DFT results

GaN/Si₃N₄ heterostructure formed on the polar surfaces of GaN, N atom (bonded to 3 Ga at 1.81 to 1.88 Å; 3.0 Å from the defect's centre; 1.0 Å into the GaN from the interface at the N face (000-1) of GaN) at an N vacancy (charge +1; 3.3 Å into the GaN from the interface at the N face (000-1) of GaN) in a stack by r²SCAN ΔSCF on HSE06 geometries (remark: atoms' shifts narrowly missed their lab check; one small model of the interface) -> N 1s BE shift vs. the same atom without the defect 0.72 eV